DFT results

r2SCAN+rVV10 predicts that a surface Ga atom (bonded to 4 O, and to C of the adsorbate; 0.9 Å below the adsorbate-free surface's top heavy atom) beside intact adsorbed InCp on amorphous InGaZnO4 with 6.9 OH per nm² (coverage 0.86 per nm²) (remark: one small patch, and a learned potential made the glass; the surface is metastable, as it has a lower form; partly dissociated, with a bond stretched by over 18%) has a shortest bond length Ga-O of 1.89 Å, a longest bond length Ga-O of 1.98 Å and a bond length Ga-C (to the adsorbate) of 2.22 Å.